Calculated properties

4H-SiC [P63mc] (started as P63mc) was studied in LDA (remark: doubtful: it includes the strain energy of another functional's geometry), where its ΔE (vs. P3m1 phase) equals -0.91 meV atom⁻¹.